Computed values

Formula	Functional	Si–I distance in the transition state, breaking bond [Å]	Imaginary frequency of the transition state (magnitude, rigid slab) [cm-1]	Bader charge on the adsorbate in the transition state (net) [e]	Zero-point energy correction to the forward activation energy [eV]
I elimination from adsorbed cyclo[CH(SiI3)CHCHCHCH] to cyclo[CH(SiI2)CHCHCHCH]* and I* on the NiSi(010) surface terminated by both Ni and Si (axes b < a < c)	rev-vdW-DF2	3.03	34	-1.54	-0.03